| compound | space group | system | functional | remark | result |
|---|---|---|---|---|---|
| Cl on N's site beside a vacancy of N in free-standing monolayer h-BN | - | - | dielectric-dependent range-separated hybrid r²SCAN | such values missed their lab check | (+2/+1) double donor level above the valence band -0.14 eV; (+2/+1) charge transition level relative to the vacuum level -7.99 eV; (+1/0) donor level above the valence band 2.47 eV; (+1/0) charge transition level relative to the vacuum level -5.38 eV; (0/−1) acceptor level above the valence band 4.89 eV; (0/-1) charge transition level relative to the vacuum level -2.96 eV |
| 2H-MoS2 | P63/mmc | N on S's site next to N on S's site, 2H polytype, at the measured lattice, charge 0, D3h symmetry, local vibrational mode: the 4th highest of 4, mostly of atoms other than the defect's N and N, in a phonon gap | r2SCAN meta-GGA | the structure may be metastable in r2SCAN | largest single-atom fractional contribution to the mode kinetic energy among the 3 Mo neighbors 2.03 Å away from the N of the defect 0.22; fraction of the mode's kinetic energy on a Mo atom 2.03 Å from the defect's N atom (2nd largest fraction among 3 such atoms) 0.22; mode KE fraction on one Mo at 2.03 Å from defect N (3rd highest of 3 values) 0.20 |
| amorphous In-Zn oxide (In:Zn = 2:1) | - | O atom (bonded to 3 In and 1 Zn at 1.94 to 2.23 Å), defect-free, quenched sample 5 | LAK on r²SCAN geometries | such values missed their lab check; a learned potential made the glass | ¹⁷O quadrupolar coupling constant C_Q -1.55 MHz |
| supported 3-atom Fe cluster on hydroxylated m-HfO2(-111) bearing 2.3 terminal and 2.3 bridging OH groups per square nanometre | - | energetically preferred flat adsorption geometry | r²SCAN+rVV10 | - | smallest Fe-Fe separation within the cluster 2.24 Å; minimum distance to surface O atoms 1.96 Å; Σq_Bader over the cluster atoms 0.54 e; Hirshfeld net spin population N↑ − N↓ of the cluster 8.5 μB; adhesion energy relative to the free cluster frozen in its supported geometry (positive = bound) 3.94 eV |
| N_O near the a-SiO2/a-InGaZnO4 interface | - | 0.8 Å from interface 1 in a-InGaZnO4, coordinated by 1 Ga, 1 In and 1 Si | HISS | one site in one model; a metastable level in HSE06; includes a wider rearrangement of the stack; the same calculation in HSE06 missed its lab check | Et − Ev (+1/0), a-InGaZnO4 2.10 eV |
| O2 on a bare zinc-blende-phase ZnS(110) slab | - | molecularly adsorbed at 0.82 per nm² | ωB97M-V//r²SCAN+rVV10 | the same calculation in r2SCAN+rVV10 missed its lab check | adsorption energy E_ads (negative = exothermic) -0.17 eV |
| α-cristobalite SiO2(101) slab with 4.9 single Si–OH groups per square nanometer of surface | - | reaction O-H* + SiMe2Cl2 → O-SiMe2Cl* + HCl (first ligand exchange), periodic cell with a 1.63 nm² cross section | HSE06-D3(BJ)//r²SCAN+rVV10 | r2SCAN+rVV10 missed its lab check on barriers | Ea (from the adsorbed state) 0.96 eV; transition-state energy relative to the separated reactants 0.32 eV; Ea,rev (from adsorbed products) 0.99 eV; overall activation energy (maximum energy increase from any state to any later state, including desorption) 0.96 eV |
| solid Bi2(Et)4Te | - | crystalline molecular solid of P43212 symmetry, 4 formula units per primitive unit cell | r²SCAN-D4//rev-vdW-DF2 | the same calculation in rev-vdW-DF2 missed its lab check on differences between like compounds | static sublimation energy without vibrational contributions 126.6 kJ/mol; molar sublimation enthalpy Δ_subH_m(298 K) 123.1 kJ/mol; ΔE_disp (D4 part of the static sublimation energy) 65.8 kJ/mol |
| B3 aluminum arsenide | - | V_Al–O_As center, charge 0, C3v symmetry, local vibrational mode: the 2nd highest of 5 | r2SCAN meta-GGA | the ground state's spin is unsure; may lie within the host's longitudinal optical band | harmonic ¹⁶O → ¹⁸O isotope shift for the defect O atom -3.5 1/cm |
| the gas-phase dissociation WCl5(NEt2)⁺ → WCl4(NEt2) + Cl⁺ | - | - | ωB97M-V//ωB97X-D3(BJ) | not checked against measurements; the ion is at best metastable | dissociation energy at 0 K 6.30 eV |
| Nb grain-boundary diffusion in fcc Rh along the Σ5 (310)[001] symmetric tilt boundary | - | - | r2SCAN meta-GGA | this method missed its lab check | Nb–V pair migration energy along [001] (Rh sites) 1.14 eV; Nb–V pair migration energy along [1-30] (Rh sites) 1.28 eV; migration activation energy Em of interstitial(cy) Nb parallel to [1-30] 0.78 eV |
| a-InGaZnO (In:Ga:Zn = 10:1:1) | - | O atom (bonded to 3 In and 1 Zn; 3.65 Å from the defect) at an O vacancy holding two H (charge +2; as one H on metal and a hydroxyl; the missing O was bonded to 2 In and 1 Ga; nearest metals Ga at 1.8 Å, In at 2.0 Å, In at 2.3 Å, In at 3.2 Å and In at 3.5 Å) | r2SCAN meta-GGA | such values missed their lab check; a learned potential made the glass | ¹⁷O quadrupolar coupling constant C_Q -3.22 MHz; η (EFG) 0.66 |
| SrHfO3 (perovskite, 8 f.u.) with 1 In-for-Hf and 1 Ta-for-Hf substitutions | - | stress-free P-1 structure, most stable ordering found, pseudocubic frame with a ≤ b ≤ c | r²SCAN+rVV10 | this method missed its lab check | soft-mode frequency along the a axis 133 1/cm; soft-mode wavenumber along b 137 1/cm; soft phonon frequency for polarization along c 137 1/cm; fraction of the a-axis ionic permittivity due to the soft mode 0.20; b-axis soft-mode contribution normalized to the b-axis ionic dielectric constant 0.10; soft-mode fraction of the ionic dielectric constant along c 0.11 |
| product complex of the gas-phase ligand exchange Al(CH3CH(CH3)O)(CH3)2 + In(CH3)3 → Al(CH3)3 + In(CH3CH(CH3)O)(CH3)2 | - | multiplicity = 1 | PBE0-D3(BJ)//ωB97X-D3(BJ) | not checked against measurements | enthalpy relative to the separated reactants at 298 K -104.0 kJ/mol |
| adsorbate-free AlN(10-10) | - | band of the antisymmetric C-H stretch of CH3 bonded to N (mixed with the C-H stretch of CH3 bonded to N; the 3rd highest in wavenumber of 3 such; 2 modes per cell) at the reacting site after the step Hf(NMe2)4 → Hf(NMe2)3* + NMe2*, lateral cell size 0.9 nm² | DFT (PBEsol) | the product may have lower forms | intensity-weighted centroid of the harmonic frequencies 2879 1/cm |
| hydroxylated rutile SnO2(110), with 4.7 terminal OH and 4.7 bridging OH per nm² | - | ordered monolayer of the aminosilane C22H49NSi (O-H* + R-SiMe2(NMe2) → O-SiMe2R* + HNMe2, R = octadecyl), 3.11 molecules per square nanometre, with 2 in the computational cell | rev-vdW-DF2 | this kind of calculation missed its lab check; sensitive to the slab's thickness; such tilts were far too large | mean polar angle of the tail axes w.r.t. the surface normal 55 deg |